First-principles data

| crystal | case | method | remark | QCC C_Q for Zn-67 [MHz] |
|---|---|---|---|---|
| amorphous InGaZnO4 | Zn atom (bonded to 4 O; 2.63 Å from the defect) at interstitial H (charge -1; as a hydroxyl; nearest metals In at 2.6 Å, Zn at 2.6 Å, Ga at 2.7 Å, In at 2.7 Å and In at 2.7 Å) | HSE06 on r2SCAN geometries | such values missed their lab check; a learned potential made the glass; metals trap two of the electrons, and in HSE06 such forms are almost never as stable as charge +1 | -10.6 |